Simulation summary

| Crystal | Case | Functional | Mean Bader charge of Be [e] | Mean Bader charge of Mg [e] | Mean Bader charge of O [e] |
|---|---|---|---|---|---|
| zinc blende BeO with Mg on 25% of the cation sites | stress-free, one quasi-random Be36Mg12O48 cell | r2SCAN+rVV10 | 1.76 | 1.72 | -1.75 |